Simulation summary

Q: What does r2SCAN+rVV10 give for a surface Hf atom (bonded to 7 O, and to F of the adsorbate; 4.4 Å below the adsorbate-free surface's top heavy atom; one of 2 alike) beside reacted ClF3 (split into ClF (with no bond to the surface) and 2 × F (on Hf)) on amorphous HfO$_2$ with 6.7 OH groups/nm² (coverage 0.84 × 10¹⁴ cm⁻²) (remark: one small patch, and a learned potential made the glass; other products may be lower)?
A: The smallest bonded Hf–O distance is 2.00 Å, the longest Hf–O bond length is 2.30 Å and the Hf–F(ads) bond length is 2.25 Å.